{"compound": "Au2Ga3Al", "space_group": "Pn-3m", "method": "r²SCAN", "net magnetic moment μ [μB per atom]": 0.0}
{"compound": "ZnBeTe2", "space_group": "Pca21", "method": "r²SCAN+rVV10", "net magnetic moment μ [μB per atom]": 0.0}
{"compound": "Co3Pd2O7", "space_group": "P3", "method": "r²SCAN", "net magnetic moment μ [μB per atom]": 0.1}
{"compound": "Zn2Ru2O5", "space_group": "P-1", "method": "r²SCAN", "net magnetic moment μ [μB per atom]": 0.0}
{"compound": "PtSiS3", "space_group": "Pmma", "method": "r²SCAN+rVV10", "net magnetic moment μ [μB per atom]": 0.0}
{"compound": "CoMnF6", "space_group": "P-1", "method": "r²SCAN+U", "net magnetic moment μ [μB per atom]": 0.3}
{"compound": "Ni2PdF6", "space_group": "P42/mnm", "method": "HSE", "net magnetic moment μ [μB per atom]": 0.0}
{"compound": "ZrAsF", "space_group": "P21/c", "method": "r²SCAN+rVV10", "net magnetic moment μ [μB per atom]": 0.0}
{"compound": "RbCuHfS3", "space_group": "Cmcm", "method": "r²SCAN", "net magnetic moment μ [μB per atom]": 0.0}
{"compound": "MgZn2Be2Te5", "space_group": "P-4m2", "method": "r²SCAN+rVV10", "net magnetic moment μ [μB per atom]": 0.0}
{"compound": "Ga5RuO4", "space_group": "P-1", "method": "r²SCAN", "net magnetic moment μ [μB per atom]": 0.0}
{"compound": "CuNiF6", "space_group": "P-1", "method": "r²SCAN+U", "remark": "the magnetic order is undecided", "net magnetic moment μ [μB per atom]": 0.0}
{"compound": "Zr2Ir3Pt3", "space_group": "Pmmm", "method": "r²SCAN", "net magnetic moment μ [μB per atom]": 0.0}
{"compound": "Ni2Sc5SbO12", "space_group": "I212121", "method": "r²SCAN+U+rVV10", "net magnetic moment μ [μB per atom]": 0.0}
{"compound": "AlO(NO3)", "space_group": "P21/c", "method": "r²SCAN+rVV10", "net magnetic moment μ [μB per atom]": 0.0}
{"compound": "Cd3SnP2S2", "space_group": "P4/mmm", "method": "r²SCAN+rVV10", "net magnetic moment μ [μB per atom]": 0.0}